DFT results

Ga2InAuLa [Imm2] by r2SCAN -> Fermi-level density of states g(E_F) in the presence of SOC 0.26 per eV per atom
BiSr4O6 [R-3c] by r2SCAN -> G 38.1 GPa, E 99.0 GPa, Poisson coefficient 0.30, calculated density 5.99 g/cc, bulk modulus (K) 80.6 GPa, universal anisotropy factor A_U 1.1
FeCaSi2 [P21/m] by r2SCAN -> max. atomic-sphere spin moment m_s 1.91 μ_B
GaRu2Sc [Fm-3m] by r2SCAN -> Sc 3d partial density of states at the Fermi level per eV per Sc atom 0.38, Ru 4d partial density of states at the Fermi level per eV per Ru atom 1.59, Ga 4s partial density of states at the Fermi level per eV per Ga atom 0.26, Ga 4p partial density of states at the Fermi level per eV per Ga atom 0.31
UCaTlBr6 [P-31c] by r2SCAN+U -> separation of the two highest valence bands in the VBM spin channel 0.00 eV, magnitude of the VBM offset between spin channels 1.82 eV
RbV3O12Se2 [P63] by r2SCAN -> DOS effective mass m_d* of the conduction band 15 m0, CB effective density of states at 300 K 1.5e+21 cm⁻³, gap to the next-higher conduction band 0.00 eV, effective mass of holes 4.8 m0, m_h* (DOS) 14 m0, effective DOS N_v (T = 300 K) 1.3e+21 cm⁻³
Ga3AuY3Ge2 [P-62m] by r2SCAN -> Ga 4p orbital occupancy per atom 2.2, gallium 4p band centre (filled states only, Fermi level at zero) -3.80 eV, Ge 4s orbital occupancy per atom 1.3, germanium 4s band centre (filled states only, Fermi level at zero) -9.06 eV, Ge 4p orbital occupancy per atom 2.9, germanium 4p band centre (filled states only, Fermi level at zero) -3.16 eV
Cs4SiS4 [P42/nmc] by r2SCAN+rVV10 -> energy offset between the first and second valence bands 0.00 eV